At the HSE06 level, CoFBr (P2_1/m, No. 11) shows a total magnetic moment per atom of 1.00 μB per atom.
According to r²SCAN+SOC, FeNdSi3 (Fmm2, No. 42) has a total magnetic moment per atom of 0.64 μB per atom.